First-principles data

HfNb<sub>2</sub>CN<sub>2</sub> (No. 164) was studied in vdW-DF-C09, where its DOS near E<sub>F</sub> (about ±0.2 eV) equals 0.359 states/eV per atom.
The P<sub>C</sub> defect (4-fold site) in SnSi<sub>2</sub>C<sub>3</sub> (No. 44) (1 in 15) was studied in DFT (LDA) (remark: doubtful: it includes the strain energy of another functional's geometry), where its ΔE<sub>sub</sub> equals 1.47 eV.
B2 NiMn (No. 221) was studied in LAK, where its magnetic moment equals 2.40 μB/atom.
The (110) surface of YAgIn (I4mm) (12.4 Å film) was studied in DFT-PBE, where its work function equals 3.51 eV.
Within PBE+D3(BJ), the (100) surface of Cd2ZnSe3 (I-4m2) (6.4 Å film) (remark: doubtful: it includes the strain energy of another functional's geometry) is found to have a surface energy γ of 0.55 J m-2.
Within DFT-HSE06, Se substituting for Cl (next to 4 Br, 4 Cl and 3 La) in La2Cl3Br3 (Pm) (8.33% Se) is found to have a theoretical width of the largest electronic gap close to E<sub>F</sub> of 2.699 eV, a theoretical energy gap between occupied and unoccupied states of 1.727 eV, a cell spin magnetic moment of 1 μ_B and a largest on-site spin moment of 0.510 μ_B.
Within MACE-MPA-0 (machine-learned potential), RuCoNi (No. 156) is found to have a Hill shear modulus of 124.5 GPa, a VRH Young's modulus of 315.9 GPa, an elastic stiffness constant C<sub>11</sub> of 435.1 GPa, an elastic stiffness constant C<sub>12</sub> of 163.1 GPa, an elastic stiffness constant C<sub>13</sub> of 117.4 GPa and an elastic stiffness constant C<sub>33</sub> of 394.5 GPa.
Within DFT-PBEsol, orthorhombic NiGe (100) (8.0 Å film) is found to have a DOS near E<sub>F</sub> (about ±0.2 eV) of 0.544 states/eV per atom.
Within RPBE, Co<sub>2</sub>C (001) (No. 58) (4.2 Å film) (remark: doubtful: it includes the strain energy of another functional's geometry) is found to have a surface energy γ of 3.17 J m-2.
Al<sub>2</sub>O<sub>3</sub> (11-20) (No. 160) (4.5 Å film) was studied in DFT-PBEsol, where its theoretical bandgap energy equals 2.88 eV. In the lab, bulk Al2O3 (hR10, R-3c) shows a band gap of 8.7 eV (ceramic, >99% purity).
Hf<sub>2</sub>Zr<sub>2</sub>CN<sub>3</sub> (No. 160) was studied in DFT-PBE, where its DOS near E<sub>F</sub> (about ±0.4 eV) equals 0.288 states/eV per atom.
Within DFT-HSE06, the P<sub>Se</sub> defect (site 5 of 6) in ordered Ga<sub>0.5</sub>Al<sub>0.5</sub>Se<sub>0.75</sub>S<sub>0.25</sub> (No. 156) (1 in 18) is found to have a theoretical width of the largest electronic gap close to E<sub>F</sub> of 0.858 eV and a theoretical energy gap between occupied and unoccupied states of 0.000 eV.
A sheet of MoWP2Br2 was studied in DFT-PBE, where its cell length a equals 3.263 angstrom, its nearest-neighbor distance averaged over all atoms equals 2.503 angstrom, its vertical height h between the lowest and highest atoms equals 3.450 angstrom, its average distance between Mo and its 6 nearest neighbours equals 2.549 angstrom and its average distance between W and its 6 nearest neighbours equals 2.549 angstrom.
Within DFT-r2SCAN, Ga substituting for Ge (4-fold site) in LaRhGe3 (I4mm) (1 in 15) is found to have a cell length a of 4.427 angstrom, a unit-cell edge length c of 10.11 angstrom, a mean distance between the dopant and its 4 nearest neighbours of 2.605 angstrom and a volume change per atom of -0.141 %.
Bi<sub>4</sub>AsSe<sub>4</sub>Br (No. 12) was studied in PBE+D3, where its theoretical bandgap energy equals 0.00 eV.
Within DFT-r2SCAN, Zr<sub>2</sub>CN (11-20) (No. 166) (6.5 Å film) (remark: doubtful: it includes the strain energy of another functional's geometry) is found to have a surface energy γ of 3.19 J m-2.